Within r²SCAN, NbFePd₄ (Cmmm) is found to have a theoretical VBM–CBM gap of 0.00 eV.
Within r²SCAN, Sc₅NiZn₄ (P4/mmm) is found to have an EFG tensor eigenvalue V_zz for Ni of -0.33 ×10²¹ V/m², a η of the EFG at Ni of 0.00, a Ni quadrupolar coupling constant C_Q (absolute value) of 1.31 MHz and a highest Ni NQR frequency of 0.656 MHz.